First-principles data

O_i in a-InGaZnO4, charge -2, as an oxide ion, with O bonded to Ga at 1.81 Å, Ga at 1.93 Å, In at 2.15 Å by r2SCAN meta-GGA (remark: a learned potential made the glass) → highest defect-mode frequency in the harmonic, fixed-host approximation 690 cm^-1, Bader charge on that O atom -1.26 e